CoH(PF3)4 adsorbed on the (111) facet of CoSi2 with Si as the terminating layer by r²SCAN+rVV10//rev-vdW-DF2 (remark: the same calculation in rev-vdW-DF2 missed its lab check on binding energies) => harmonic-oscillator adsorption free energy at 10 Pa, 200 °C 0.76 eV, harmonic-oscillator adsorption free energy at 10 Pa, 300 °C 1.04 eV, harmonic-oscillator adsorption free energy at 10 Pa, 400 °C 1.31 eV
Al(CH3)3/Mo(321) by RPBE//rev-vdW-DF2 (remark: the same calculation in rev-vdW-DF2 missed its lab check on binding energies; some starts fell apart, so it may be short-lived) => harmonic-oscillator adsorption free energy at 10 Pa, 200 °C 0.08 eV, harmonic-oscillator adsorption free energy at 10 Pa, 300 °C 0.36 eV, harmonic-oscillator adsorption free energy at 10 Pa, 400 °C 0.64 eV